Computed values

Sb₄Se₄Br₃Cl in Cm, monoclinic was studied in r2SCAN+D3(BJ), where its average distance from Cl to its 3 nearest neighbors equals 2.884 angstrom and its average distance from Br to its 3 nearest neighbors equals 3.011 angstrom. Within PBEsol, Ag2Cd2I5Cl in Cm is found to have an average distance from Cl to its 3 nearest neighbors of 2.732 angstrom and an average distance from I to its 3 nearest neighbors of 2.861 angstrom. Within r2SCAN, BeCu₂BrCl₃ in Cm, monoclinic is found to have an average distance from Cl to its 3 nearest neighbors of 2.225 angstrom and an average distance from Br to its 3 nearest neighbors of 2.359 angstrom.